Within HSE06, Sn replacing Pb (site 3 of 4) in triclinic MgPb₇Se₈ (#2) (1 in 14) is found to have a theoretical widest band gap in the vicinity of the Fermi level of 0.857 eV and a theoretical energy of the lowest unoccupied state relative to the highest occupied state of 0.857 eV.
A neutral Li interstitial in SrMn2F6 (P-31m) (27-atom cell) was studied in HSE06 (remark: doubtful: the moment doesn't fit the electron count, so bands are partly filled on this k-mesh), where its theoretical widest band gap in the vicinity of the Fermi level equals 4.068 eV, its theoretical energy of the lowest unoccupied state relative to the highest occupied state equals 0.000 eV, its net spin magnetic moment per cell equals 30.75 μ_B and its maximum local spin moment equals 4.670 μ_B.
Within HSE06, trigonal GeSi₅C₅Sn (#143) is found to have a theoretical widest band gap in the vicinity of the Fermi level of 2.558 eV and a theoretical energy of the lowest unoccupied state relative to the highest occupied state of 2.558 eV.
Within HSEsol, a neutral vacancy on the Co sublattice in škáchaite (CaCoC₂O₆) (40-atom cell) (remark: doubtful: the result may have an error that comes from the set-up or the analysis) is found to have a theoretical widest band gap in the vicinity of the Fermi level of 1.702 eV.
A neutral In-on-Al antisite in tetragonal ordered LiIn₀.₅Al₀.₅Se₂ (#121) (40-atom cell) was studied in AK13, where its theoretical widest band gap in the vicinity of the Fermi level equals 2.791 eV and its theoretical energy of the lowest unoccupied state relative to the highest occupied state equals 2.791 eV.
Within DD-PBE0, rhombohedral ordered Cs₀.₅Na₀.₅PbBr₃ (#146) is found to have a theoretical widest band gap in the vicinity of the Fermi level of 3.911 eV and a theoretical energy of the lowest unoccupied state relative to the highest occupied state of 3.911 eV.
Na3TaS4 (I-42m) was studied in r²SCAN+rVV10, where its theoretical widest band gap in the vicinity of the Fermi level equals 3.118 eV and its theoretical energy of the lowest unoccupied state relative to the highest occupied state equals 3.118 eV.
Within HSE06, N replacing O (site 4 of 5) in orthorhombic ScAlTiO₅ (#36) (1 in 30) is found to have a theoretical widest band gap in the vicinity of the Fermi level of 2.285 eV, a theoretical energy of the lowest unoccupied state relative to the highest occupied state of 2.285 eV, a net spin magnetic moment per cell of 1 μ_B and a maximum local spin moment of 0.673 μ_B.
Within HSE06, trigonal InGaAl₄P₆ (#156) is found to have a theoretical widest band gap in the vicinity of the Fermi level of 1.815 eV and a theoretical energy of the lowest unoccupied state relative to the highest occupied state of 1.815 eV.
Within HISS, a neutral Br vacancy (site 2 of 3) in MoBr4 (C2/m) (30-atom cell) is found to have a theoretical widest band gap in the vicinity of the Fermi level of 0.500 eV, a theoretical energy of the lowest unoccupied state relative to the highest occupied state of 0.500 eV, a net spin magnetic moment per cell of 7 μ_B and a maximum local spin moment of 1.248 μ_B.
Ti replacing Nb in orthorhombic Cs₅Nb₂S₄Cl₉ (#71) (1 in 4) was studied in HISS, where its theoretical widest band gap in the vicinity of the Fermi level equals 2.166 eV, its theoretical energy of the lowest unoccupied state relative to the highest occupied state equals 2.166 eV, its net spin magnetic moment per cell equals 1 μ_B and its maximum local spin moment equals 0.607 μ_B.
Within TM, half-Heusler HfRhAs (#216) is found to have a theoretical widest band gap in the vicinity of the Fermi level of 0.634 eV and a theoretical energy of the lowest unoccupied state relative to the highest occupied state of 0.634 eV.
As substituting for Se (next to 3 Pt) in HfPtS2Se2 (P3m1) (1 in 8) was studied in r²SCAN0, where its theoretical widest band gap in the vicinity of the Fermi level equals 0.530 eV, its theoretical energy of the lowest unoccupied state relative to the highest occupied state equals 0.530 eV, its net spin magnetic moment per cell equals 1 μ_B and its maximum local spin moment equals 0.254 μ_B.
rhombohedral ordered Mg₀.₆₂₅Zn₀.₃₇₅O (#166) was studied in CAM-B3LYP, where its theoretical widest band gap in the vicinity of the Fermi level equals 7.078 eV and its theoretical energy of the lowest unoccupied state relative to the highest occupied state equals 7.078 eV.
A neutral C vacancy in YC3O6H3 (R3m) (26-atom cell) was studied in evGW0@r²SCAN, where its theoretical widest band gap in the vicinity of the Fermi level equals 4.178 eV and its theoretical energy of the lowest unoccupied state relative to the highest occupied state equals 4.178 eV.
Within revM06, Y replacing La in tetragonal BaLa₂ZnS₅ (#140) (1 in 8) is found to have a theoretical widest band gap in the vicinity of the Fermi level of 3.721 eV and a theoretical energy of the lowest unoccupied state relative to the highest occupied state of 3.721 eV.